First-principles data

NbRbSe3 (Cmc2_1, no. 36), (001) biaxial strain, ε = +2% by HSE06 hybrid DFT => volume 31.2 Å³ per atom
LiNaRb3I5 (Imm2, no. 44) by DFT (PBEsol) => formation energy -1.52 eV per atom
PdCs2H2 (I4/mmm, no. 139) by HSE06 hybrid DFT => calculated band gap 2.01 eV
AlLiRbCsH6 (P3m1, no. 156) by RPA@r²SCAN => formation energy -0.37 eV per atom
zinc tantalate (C2/m, no. 12) by HSE06 hybrid DFT => calculated smallest direct gap 5.730 eV; vs experimental value: ZnTa2O6 (Pbcn): band gap 4.36 eV
SnHgK2Te4 (I-42m, no. 121), at the lattice parameters of Rb2HgSnTe4 by DFT (PBEsol) => mean distance to the nearest neighbour 3.026 Å, mean distance from the K site to its 10 nearest neighbours 3.710 Å
Nb2ZrN (P4/nmm, no. 129) by r2SCAN meta-GGA => formation energy -0.93 eV per atom
Ag2LaLi (R-3m, no. 166) by DFT-LDA => volume 21.5 Å³ per atom
SnZn2GeN4 (Pc, no. 7) by GLLB-SC => calculated band gap 1.95 eV
LiHfIrGe (F-43m), +1.5% shear strain between [001] and [110] by B3PW91 => calculated smallest direct gap 2.527 eV
NbRu3 (P63/mmc) by DFT-LDA => volume 14.1 Å³ per atom
Ga2Zn5S8 (I-4m2, no. 119) by HISS => calculated band gap 3.56 eV